Rh(CH$_2$CHCHCH) on Rh(111) | rev-vdW-DF2 | shortest adsorbate-surface Rh-Rh bond length: 2.47 Å | minimum bond length from adsorbed-species carbon to surface rhodium: 2.08 Å | d(Rh–C) in the adsorbate: 1.97 Å | maximum C–C bond distance in the adsorbate: 1.47 Å